Crystal  System  Method  Remark  Formation energy (charge -1, counting only the hydride at -1) [eV]
H_i in amorphous InGaZnO₄ generated with a cooling rate of 3 K/ps  mean over 3 sites with 1 In around the site, Fermi level at the conduction band minimum, against ½H2  DFT-HSE06  a learned potential made the glass; not checked against measurements  1.40